Calculated properties

| compound | space group | theory | remark | energy of mixing from Cu3AsSe4 and Au3AsSe4 in the I-42m structure [meV/atom] |
|---|---|---|---|---|
| tetragonal CuAu2AsSe4 | I-42m, #121 | MACE-MPA-0 (machine-learned potential) | doubtful: the cell and its end members may not have kept one structure | 7.126 |